DFT results

a-In-Ga-O (cation ratio In:Ga = 1:5), O atom (bonded to 1 In and 2 Ga; 3.67 Å from the defect) at interstitial H (charge -1; as a hydroxyl; nearest metals Ga at 2.3 Å, Ga at 2.7 Å, Ga at 2.7 Å, Ga at 2.7 Å and In at 2.8 Å) by HSE06 on r2SCAN geometries (remark: such values missed their lab check; a learned potential made the glass; metals trap two of the electrons, and in HSE06 such forms are almost never as stable as charge +1; includes a lasting rearrangement of the glass) => ¹⁷O QCC (C_Q) 4.44 MHz
H-passivated Si(001)-(2×1) with −1.5% biaxial in-plane strain, neutral Pb atom on Si's site, A = 2.29 nm² per surface cell by HSE06-D3(BJ)//r2SCAN+rVV10 (remark: r2SCAN+rVV10 missed its lab check) => E_seg, 9th → 6th layer (negative if favorable) -0.02 eV
the gas-phase reaction CH3C(CH3)NCHCH2 → CH3C(CH3)NH + C2H2 by optB88-vdW//PBE0-D3(BJ) (remark: not checked against measurements) => enthalpy change for the reaction at 298 K 156.4 kJ mol⁻¹
a single Ag adatom at an A step (with a square microfacet) of Au(111) by transition-state theory on RPBE with r2SCAN+rVV10's prefactor (remark: the same calculation in r2SCAN+rVV10 missed its lab check on barriers) => rate constant k(25 °C) per path for descent of the step by hopping 1.8e+08 s⁻¹, rate constant k(100 °C) per path for descent of the step by hopping 1.1e+09 s⁻¹, rate constant k(250 °C) per path for descent of the step by hopping 8.8e+09 s⁻¹, rate constant k(400 °C) per path for descent of the step by hopping 2.8e+10 s⁻¹
wurtzite GaN (P63mc), Ca on Ga's site, charge 0, spin 1/2, about Cs symmetry, nucleus: Ga with 4 N at 1.94 to 1.96 Å, 3.4 Å from the atom with the most spin, mean of 2 alike by PBEsol on HSE06 geometries => Voronoi spin population of the atom -0.001 electrons
reactant-complex minimum on the gas-phase potential energy surface for the oxidative addition CoH(PF3)3 + NH3 → CoH2(NH2)(PF3)3, total electron spin 0 by ωB97X-D3(BJ) => r(N–H) of the scissile bond 1.01 Å, bond order (Mayer) of the N–H bond broken on going from reactants to products 0.96, d(Co–N) for the bond formed by the reaction 2.03 Å, cobalt-nitrogen bond order from Mayer analysis for the bond that the reaction forms 0.51, d(Co–H) for the bond formed by the reaction 2.58 Å, cobalt-hydrogen bond order from Mayer analysis for the bond that the reaction forms 0.00
oxygen vacancy near the SiO2/Si(110) interface, 2.6 Å into the amorphous SiO2 from interface 1, total charge 0, reaction: Si-Si + H2 → Si-H + H-Si by r²SCAN (remark: one path at one site in one model; may include a change elsewhere in the stack; not checked against measurements) => energy change from the isolated neutral site and gaseous H2 to the initial state 0.03 eV, energy at the top of the minimum-energy path relative to the unreacted neutral site and isolated H2 2.19 eV, final-state energy relative to the isolated neutral site and gas-phase H2 -0.74 eV
HfO4Si (I41/amd, no. 141), nickel replacing hafnium (Ni_Hf), total magnetization (μB): 2 for q = 0, 3 for q = -1 by DD-r2SCAN (remark: such values missed their lab check) => vertical luminescence energy for conduction-band electron capture, initial defect charge 0 1.50 eV, vertical optical ionization energy, electron to the conduction band, initial charge state -1 8.09 eV, Eem^vert (h⁺ capture, initial q = -1) 0.50 eV, E_abs for hole photoemission to the valence band from q = 0 (vertical) 7.08 eV
Nb at the Σ5 (310)[001] symmetric tilt grain boundary in fcc Rh, most stable site, one solute atom per 0.91 nm² by r²SCAN => shortest Nb-Rh distance from the solute 2.62 Å, Bader charge on the Nb solute atom 1.53 e, Nb solute Voronoi volume 13.8 Å^3
As at the Si site with added H near the interface of a HfO2/SiO2 bilayer on Si0.75Ge0.25(001) strained to match Si, 3.1 Å into Si0.75Ge0.25 from interface 1 (top (001) face of Si0.75Ge0.25, in contact with SiO2) by HSE06 (remark: one site in one model; the passivant doesn't stay bonded at the defect; not checked against measurements) => H binding energy (positive if bound) relative to interstitial H 6.6 Å into Si0.75Ge0.25, Fermi level at the Si0.75Ge0.25 VBM -0.18 eV, binding energy (positive if bound) relative to interstitial H 6.6 Å into the Si0.75Ge0.25, Fermi level at mid-gap of Si0.75Ge0.25 0.74 eV, Eb (positive = bound) vs. H_i at 6.6 Å depth in Si0.75Ge0.25, EF = E_CBM of Si0.75Ge0.25 0.82 eV
hydroxylated bixbyite Y2O3(111), with 3.1 bridging OH per nm², surface O atom (bonded to H and 3 Y; 0.6 Å below the adsorbate-free surface's top heavy atom) beside reacted hexafluoroacetylacetone (enol) (split into C5HF6O2 (on Y) and H (on O)), coverage 0.52 per nm² by r2SCAN ΔSCF on r2SCAN+rVV10 geometries (remark: its lab check passed, but had no case like this; other products may be lower) => binding energy Eb of the oxygen 1s level with respect to the vacuum level of the surface without adsorbates (calibrated to one measured line) 535.62 eV, O 1s relative binding energy (substrate line set to zero) 2.73 eV, initial-state contribution to the O 1s core-level shift relative to the substrate peak 1.48 eV, final-state component of the O 1s CLS (referenced to the substrate line) 1.25 eV
N on O's site in amorphous In-Zn oxide (In:Zn = 1:1), mean over sites by DD-PBE0 (remark: a learned potential made the glass; not checked against measurements, and a related check on crystals missed; the sites that gave a value needn't be typical) => ΔE for filling V_O with ½N2 (q = 0 → -1, EF = E_CBM, negative if favorable) 0.76 eV